When the reaction O-H* + Si(OH)(OtBu)3 → O-Si(OH)(OtBu)2* + tBuOH (Si(OH)(OtBu)3 = tris(tert-butoxy)(hydroxy)silane) on non-crystalline SiO$_2$ with 4.1 surface OH groups per square nanometer (surface cell area 1.45 nm², p = 10 Pa) is calculated with transition-state theory on HSE06-D3(BJ)//r2SCAN+rVV10 (remark: r2SCAN+rVV10 missed its lab check on sticking probabilities; one patch of a glass that a learned potential made; the slab has a lower form; with estimated vibrations), the log10 of the site-normalized net reaction rate in s⁻¹ at 150 °C, with competing channels neglected is -6.3, the log10 of the site-normalized net reaction rate in s⁻¹ at 250 °C, with competing channels neglected is -3.8, the log10 of the site-normalized net reaction rate in s⁻¹ at 350 °C, with competing channels neglected is -3.8 and the log10 of the site-normalized net reaction rate in s⁻¹ at 450 °C, with competing channels neglected is -3.9.
When the reaction MoO2Br* + H2 → MoHOBr(OH)* on NH$_2$/NH-terminated a-Si$_3$N$_4$ (4.3 and 4.3 groups/nm², respectively) following N–H* + MoO$_2$Br$_2$(g) → N–MoO$_2$Br* + HBr(g) (surface cell area 1.16 nm², p = 10 Pa) is calculated with transition-state theory on ωB97M-V//r2SCAN+rVV10 (remark: not checked against measurements; a lower path may exist; its edge-sharing tetrahedra may be unusually reactive; one patch of a glass that a learned potential made; the precursor's own reaction is doubtful; the product can fall back, so it assumes a further step that takes 1 s; the slab has a lower form; with estimated vibrations), the log10 of the site-normalized net reaction rate in s⁻¹ at 150 °C, with competing channels neglected is -22.9, the log10 of the site-normalized net reaction rate in s⁻¹ at 250 °C, with competing channels neglected is -18.2, the log10 of the site-normalized net reaction rate in s⁻¹ at 350 °C, with competing channels neglected is -16.7 and the log10 of the site-normalized net reaction rate in s⁻¹ at 450 °C, with competing channels neglected is -16.0.
We ran transition-state theory on rev-vdW-DF2//r2SCAN+rVV10 on the reaction [C2H5S]* + HfCl4 → Cl* + [C2H5S]HfCl3 at a full inhibitor layer of diethyl sulfide (bound by Et2S → C2H5S* + C2H5*; 2.5 per nm²) on clean ruthenium (0001) surface (surface cell area 1.57 nm², p = 10 Pa) (remark: not checked against measurements; from a constrained structure, not a true saddle; the products lie above the transition state; the separated products may be too high; with estimated vibrations) and found that its log10 of the site-normalized net reaction rate in s⁻¹ at 150 °C, with competing channels neglected is -10.5, its log10 of the site-normalized net reaction rate in s⁻¹ at 250 °C, with competing channels neglected is -6.7 and its log10 of the site-normalized net reaction rate in s⁻¹ at 350 °C, with competing channels neglected is -5.6.
When the reaction Hf(MeCp)2Me(OMe) → C14H19HfO* + H* (by C-H scission; Hf(MeCp)2Me(OMe) = methoxo(methyl)bis(methylcyclopentadienyl)hafnium) at a full inhibitor layer of 3-hexyne (bound by hexyne → C6H9* + ½ H2; 3.4 per nm²), less one molecule per cell, on bare W(110) (1.48 nm² cell, gas at 10 Pa) is calculated with transition-state theory on rev-vdW-DF2//r2SCAN+rVV10 (remark: not checked against measurements; an unconfirmed saddle; assumes that the H is carried off; with estimated vibrations), the log10 of the site-normalized net reaction rate in s⁻¹ at 150 °C, with competing channels neglected is -5.9, the log10 of the site-normalized net reaction rate in s⁻¹ at 250 °C, with competing channels neglected is -5.6 and the log10 of the site-normalized net reaction rate in s⁻¹ at 350 °C, with competing channels neglected is -5.4.
When the reaction SiMe3(NMe2) → SiMe3* + NMe2* (SiMe3(NMe2) = (dimethylamino)trimethylsilane) on bare a-Al$_2$O$_3$ (surface cell area 1.11 nm², p = 10 Pa) is calculated with transition-state theory on ωB97M-V//r2SCAN+rVV10 (remark: r2SCAN+rVV10 missed its lab check on sticking probabilities; one patch of a glass that a learned potential made; the product can fall back, so it assumes a further step that takes 1 s), the log10 of the site-normalized net reaction rate in s⁻¹ at 150 °C, with competing channels neglected is 4.1, the log10 of the site-normalized net reaction rate in s⁻¹ at 250 °C, with competing channels neglected is 3.7, the log10 of the site-normalized net reaction rate in s⁻¹ at 350 °C, with competing channels neglected is 3.0 and the log10 of the site-normalized net reaction rate in s⁻¹ at 450 °C, with competing channels neglected is 1.0.